First-principles data

The vacancy-Zn pair (V_Al–Zn_Al) in wurtzite AlN (charge q = 0, electron spin 1, symmetry ≈ Cs) was studied in hybrid DFT (HSE06) (remark: the ground state is unsure; may be spin-contaminated), where its total spin population on the Al atoms equals 0.02 electrons, its total spin population on the N atoms equals 1.99 electrons and its total spin population on the Zn atoms equals -0.01 electrons.
Within PBEsol on HSE06 geometries, a Be substitutional on Al (Be_Al) in sapphire (Al2O3) (charge state +2, total spin 3/2, approximate point group C3) is found to have a total spin population on the Al atoms of -0.03 electrons, a total spin population on the Be atoms of 0.00 electrons and a total spin population on the O atoms of 3.03 electrons.